Computed values

low-cristobalite SiO2(101) with 4.9 single silanol groups per square nanometre, reaction Hf-O-H* + SiH3(NiPr2) → Hf-O-SiH3* + HNiPr2 (next cycle's ligand exchange; following O-H* + HfCl4 → O-HfCl3* + HCl and then O-HfCl3* + H2O → O-HfCl2(OH)* + HCl and then O-HfCl2(OH)* + H2O → O-HfCl(OH)2* + HCl and then O-HfCl(OH)2* + H2O → O-Hf(OH)3* + HCl; the grafted Hf is bonded to one O and one OH of the surface), surface cell area 1.63 nm² by RPBE//r2SCAN+rVV10 (remark: not checked against measurements) => energy of adsorption before reaction, with negative values for bound states 0.28 eV, E(separated products) − E(separated reactants) -0.79 eV, E_rxn at the most stable site found (separated products vs. separated reactants) -0.93 eV, reaction energy from separated reactants to adsorbed products, before desorption -0.30 eV, product desorption energy -0.50 eV
H-terminated Si(001)-(2×1), reaction Si3H8(g) + H* → SiH3* + Si2H6(g) (exchange with a surface group; the molecule's Si atom gives one of its own H atoms to the leaving group, and takes the surface's) at a surface Ge atom next to Ge, surface cell area 2.36 nm² by HSE06-D3(BJ)//r2SCAN+rVV10 (remark: not checked against measurements) => energy of adsorption before reaction, with negative values for bound states -0.66 eV, E(separated products) − E(separated reactants) -0.43 eV, reaction energy from separated reactants to adsorbed products, before desorption -0.80 eV, product desorption energy 0.37 eV